DFT results

When the recoil ejection of As from the surface of clean (110) surface of In₀.₅Ga₀.₅As (kick 25° from the outward normal at a random open azimuth to the As atom, which has 2 As-In and 1 As-Ga bonds to the surface and is outermost, 1.46 nm² cell at 0 K, one trajectory after a recoil of 7.719 eV) is calculated with r2SCAN molecular dynamics, the normal kinetic energy of the As atom at 156.65 fs is 0.60 eV, the normal kinetic energy of the As atom at 197.37 fs is 0.42 eV and the normal kinetic energy of the As atom at 252.64 fs is 0.30 eV.